First-principles data

crystal & space group & functional & result \\
\hline
La$_2$Pt$_3$Ge & Pmm2 & r2SCAN & V$_{zz}$(Ge) 11.3 ×10²¹ V/m²; asymmetry parameter of the electric field gradient at Ge 0.10; Ge quadrupolar coupling magnitude 53.8 MHz; highest NQR transition frequency for Ge 8.95 MHz \\
YOsB$_2$ & Pnma & r2SCAN & Y 4d partial density of states at the Fermi level per eV per Y atom 0.23; Os 5d partial density of states at the Fermi level per eV per Os atom 0.75; B 2p partial density of states at the Fermi level per eV per B atom 0.19 \\
PdTi$_2$Se$_6$ & C2/m & r2SCAN+rVV10 & density ρ 5.68 g cm⁻³ \\
Sr3Au4In2 & C2/m & r2SCAN & Fermi-level density of states 0.58 per eV per atom \\